Computed values

Task: estimate the transition-state theory on optB88-vdW//r²SCAN+rVV10 result for the reaction Ru(dmbd)(CO)3 → Ru(dmbd)(CO)2* + CO (Ru(dmbd)(CO)3 = tricarbonyl(2,3-dimethylbutadiene)ruthenium) at a full inhibitor layer of bis(dimethylamino)dimethylsilane (bound by SiMe2(NMe2)2 + H* → SiC4H12N* + C2H7N; 2.1 per nm²) on amorphous SiO2 film surface with an areal OH density of 4.1/nm² (1.45 nm² supercell, gas pressure 10 Pa) (remark: not checked against measurements; one patch of a glass that a learned potential made; the slab has a lower form; with estimated vibrations).
Answer: log10 k_fwd (k_fwd in s⁻¹, adsorbed reactant) at 250 °C -10.6

Q: What does transition-state theory on rev-vdW-DF2//r²SCAN+rVV10 give for the reaction O-[C3H9Si]* + MoO2Cl2 → O-MoOCl2(O[C3H9Si])* at a full inhibitor layer of (diethylamino)trimethylsilane (bound by SiMe3(NEt2) + H* → SiC3H9* + C4H11N; 2.7 per nm²) on amorphous Al2O3 film surface with an areal OH density of 7.2/nm² (1.11 nm² supercell, gas pressure 10 Pa) (remark: not checked against measurements; one patch of a glass that a learned potential made; the slab has a lower form; with estimated vibrations)?
A: The log10 k_fwd (k_fwd in s⁻¹, adsorbed reactant) at 400 °C is 3.1.

Task: estimate the transition-state theory on HSE06-D3(BJ)//r²SCAN+rVV10 result for the reaction O-H* + HfCp2Me2 → O-Hf(C5H5)Me2* + CpH (HfCp2Me2 = bis(cyclopentadienyl)dimethylhafnium) on amorphous HfO2 film surface with an areal OH density of 6.7/nm² (1.19 nm² supercell, gas pressure 10 Pa) (remark: r2SCAN+rVV10 missed its lab check on sticking probabilities; one patch of a glass that a learned potential made; with estimated vibrations).
Answer: log10 k_fwd (k_fwd in s⁻¹, adsorbed reactant) at 250 °C -1.8

Task: estimate the transition-state theory on rev-vdW-DF2//r²SCAN+rVV10 result for the reaction [C2H3N3]* + Ru(tmm)(CO)3 → [C2H3N3]Ru(tmm)(CO)2* + CO (Ru(tmm)(CO)3 = tricarbonyl(trimethylenemethane)ruthenium) at a full inhibitor layer of 1,2,4-triazole (bound by triazole → C2H3N3*; 3.8 per nm²) on bare Ru(0001) (1.57 nm² cell, gas at 10 Pa) (remark: not checked against measurements; from a constrained structure, not a true saddle; with estimated vibrations).
Answer: log10 k_fwd (k_fwd in s⁻¹, adsorbed reactant) at 250 °C -3.5